Simulation summary

Compound; Symmetry; Method; Result
Zr4InC3; P63/mmc; DFT (r2SCAN); "ε2 at 0.5 eV excluding the intraband (Drude) term 36; ε2 at 0.75 eV excluding the intraband (Drude) term 28; ε2 at 1 eV excluding the intraband (Drude) term 20; ε2 at 1.25 eV excluding the intraband (Drude) term 21; ε2 at 1.5 eV excluding the intraband (Drude) term 21; ε2 at 2 eV excluding the intraband (Drude) term 19"
Cu3Ni2Hf2; C2/m, No. 12; DFT (r2SCAN); "ε2 at 3 eV excluding the intraband (Drude) term 14; ε2 at 5 eV excluding the intraband (Drude) term 9.3"
Mg2HfTaN4; P2/m; DFT (r2SCAN); "ε2 at 3 eV excluding the intraband (Drude) term 0.52; ε2 at 5 eV excluding the intraband (Drude) term 2.9"
CdAg2Rb3Cl9; P-3m1, No. 164; r2SCAN+rVV10; "ε2 at 0.5 eV excluding the intraband (Drude) term 20; ε2 at 0.75 eV excluding the intraband (Drude) term 13; ε2 at 1 eV excluding the intraband (Drude) term 5.7; ε2 at 1.25 eV excluding the intraband (Drude) term 2.3; ε2 at 1.5 eV excluding the intraband (Drude) term 2.5; ε2 at 2 eV excluding the intraband (Drude) term 0.48"
AlCu; Pmmn, No. 59; DFT (r2SCAN); "ε2 at 0.5 eV excluding the intraband (Drude) term 32; ε2 at 0.75 eV excluding the intraband (Drude) term 33; ε2 at 1 eV excluding the intraband (Drude) term 51; ε2 at 1.25 eV excluding the intraband (Drude) term 55; ε2 at 1.5 eV excluding the intraband (Drude) term 53; ε2 at 2 eV excluding the intraband (Drude) term 33"
Zn3CuRh2Hf3; P-62m, No. 189; DFT (r2SCAN); "ε2 at 3 eV excluding the intraband (Drude) term 14; ε2 at 5 eV excluding the intraband (Drude) term 8.4"
Zr2PTe; R3m; DFT (r2SCAN); "ε2 at 3 eV excluding the intraband (Drude) term 11; ε2 at 5 eV excluding the intraband (Drude) term 10"
Ga3Rh2Zr2; C2/m, No. 12; DFT (r2SCAN); "ε2 at 3 eV excluding the intraband (Drude) term 14; ε2 at 5 eV excluding the intraband (Drude) term 11"